DFT results

## cadmium nickel bromide (CdNi2Br6) (C2/m), freestanding sheet, 1-layer-thick film
PET-OMat-S (machine-learned potential) results
remark: doubtful: it includes the strain energy of another functional's geometry
heat of formation: -0.7 eV per atom